Q: What does r2SCAN give for Ru hopping between interstitial positions in cubic Y2O3 (path: the lowest for long-range travel, charge +1) (remark: a change of spin could lower the barrier; the supercell may bias an open shell's anisotropy; a doubtful electronic state; it may have changed its form; not checked against measurements)?
A: The activation energy for migration in the most favorable orientation, (001) biaxial strain of -2% is 2.213 eV and the activation energy for migration in the most favorable orientation, (001) biaxial strain of +2% is 2.077 eV.